Computed values

Ga<sub>4</sub>Cr (Im-3m) | PET-OMat-S (machine-learned potential) | formation energy per atom: -0.13 eV atom⁻¹